First-principles data

rev-vdW-DF2 predicts that Zr2PtS6 in P-31m (-1% (0001) biaxial strain) has a volume per atom of 21 Å³/atom. r2SCAN meta-GGA gives WCo3Si5 in I-4m2 a volume per atom of 13 Å³/atom.